DFT results

r2SCAN+U and HSE06 run on CrMnF5 (C2/c, monoclinic) finished: wavenumber ν̃ of the most intense IR line = 563 cm^-1, integrated intensity of the strongest infrared absorption band = 741 km/mol, total infrared intensity = 2328 km/mol, maximum polar LO phonon wavenumber = 707 cm^-1
r²SCAN run on Na3Cu(NO3)(P2O7)·3H2O (P2_1/m, monoclinic) (remark: without LO-TO splitting) finished: highest optical phonon frequency at Γ = 3727 cm^-1
r2SCAN with spin–orbit coupling run on chalcopyrite copper indium disulfide (I-42d, tetragonal) (remark: The undoped crystal's own electrons and holes change the coefficient by 10 μV/K or more up to 10¹⁹ per cm³ at 600 K and up to 10²⁰ at 900 K, and the second set's often at heavier doping and lower temperature too. Those values, of which some even have their sign reversed, hang on the gap, and on giving electrons and holes the same relaxation time. r2SCAN usually makes a gap too narrow. HSE06 gives these bands a gap of 1.19 eV) finished: intrinsic thermopower at 300 K = -460 uV/K, intrinsic thermopower at 600 K = -210 uV/K, intrinsic thermopower at 900 K = -137 uV/K
r2SCAN+rVV10 run on PuCuFrS3 (Cmcm, orthorhombic) (remark: has imaginary modes; may be too low, without LO-TO splitting) finished: high-frequency edge of the phonon DOS = 319 cm^-1